Simulation summary

clean InAs(110) slab, N atom (in NH2; bonded to 2 H, and to In of the surface) of the adsorbed product of the step NH3 → NH2* + H* (NH3 dissociates at a bond to H), adsorbate coverage of 0.64 per nm² by HSE06 ΔSCF on r2SCAN+rVV10 geometries (remark: its lab check passed, but had no case like this; the product may have lower forms) -> N 1s binding energy (referenced to the vacuum level of the adsorbate-free surface, calibrated to one measured line) 401.40 eV
clean TiN(100) slab, surface N atom (bonded to 5 Ti, and to Ti of the adsorbate; level with the adsorbate-free surface's top heavy atom) beside the adsorbed product of the step Ti(OiPr)4 → Ti(OiPr)3* + OiPr*, adsorbate coverage of 0.86 per nm² by RPBE ΔSCF on r2SCAN+rVV10 geometries (remark: its lab check passed, but had no case like this; not fully relaxed in its magnetic state; the product may have lower forms; the hole is probably overscreened in this small cell) -> BE(N 1s) relative to the Fermi edge with single-line experimental calibration 397.50 eV, N 1s chemical shift referenced to the substrate's own N 1s line 0.29 eV
bare AlN(10-10), surface N atom (bonded to 3 Al, and to B of the adsorbate; 0.1 Å above the adsorbate-free surface's top heavy atom) beside reacted BF3 (split into BF2 (on Al and N) and F (on Al)), coverage 1.08 per nm² by r2SCAN ΔSCF on r2SCAN+rVV10 geometries (remark: its lab check passed, but had no case like this; other products may be lower) -> N 1s binding energy (referenced to the vacuum level of the adsorbate-free surface, calibrated to one measured line) 402.84 eV, N 1s chemical shift referenced to the substrate's own N 1s line 1.73 eV, N 1s XPS shift due to initial-state effects, measured from the substrate's own peak 1.09 eV, final-state term of ΔEB(N 1s) relative to the substrate peak 0.64 eV
bare Al(111), N atom (bonded to 2 C and Zr, and to Al of the surface; one of 2 alike) of intact adsorbed ZrCp(NMe2)3, coverage 0.91 per nm² by RPBE ΔSCF on r2SCAN+rVV10 geometries (remark: its lab check passed, but had no case like this; partly dissociated, with a bond stretched by over 18%) -> BE(N 1s) relative to the Fermi edge with single-line experimental calibration 398.58 eV
a-InGaZnO4 with OH coverage of 6.9 nm⁻², N atom (bonded to 2 C and Si, and to Ga of the surface) of intact adsorbed SiH2(NEt2)2, adsorbate coverage of 0.43 per nm² by r2SCAN ΔSCF on r2SCAN+rVV10 geometries (remark: its lab check passed, but had no case like this; one small patch, and a learned potential made the glass; the surface is metastable, as it has a lower form; at best metastable, as a reacted form is lower; a bond of the surface opens) -> N 1s binding energy (referenced to the vacuum level of the adsorbate-free surface, calibrated to one measured line) 403.55 eV
clean (111) surface of iridium, N atom (in C8H20N2Si; bonded to 2 C and Si) of reacted SiH2(NEt2)2 (split into C8H20N2Si (on Ir) and 2 × H (on Ir)), adsorbate coverage of 0.63 per nm² by r2SCAN ΔSCF on r2SCAN+rVV10 geometries (remark: its lab check passed, but had no case like this; other products may be lower) -> BE(N 1s) relative to the Fermi edge with single-line experimental calibration 398.02 eV
GaAs(100)-(2×2), ending in As dimers with one H each, N atom (in C5H16NSi, which has no bond to the surface; bonded to H, 2 C and Si) of reacted SiMe3(NMe2) (turned into C5H16NSi (with H from the slab, with no bond to the surface)), adsorbate coverage of 0.78 per nm² by r2SCAN ΔSCF on r2SCAN+rVV10 geometries (remark: its lab check passed, but had no case like this; other products may be lower) -> N 1s binding energy (referenced to the vacuum level of the adsorbate-free surface, calibrated to one measured line) 406.10 eV
bare Mo(110), N atom (in C3H11AlN; bonded to 3 C and Al) of reacted AlH3(NMe3) (split into C3H11AlN (on Mo) and H (on Mo)), coverage 0.89 per nm² by PBEsol ΔSCF on r2SCAN+rVV10 geometries (remark: its lab check passed, but had no case like this; other products may be lower; the hole is probably overscreened in this small cell) -> BE(N 1s) relative to the Fermi edge with single-line experimental calibration 402.13 eV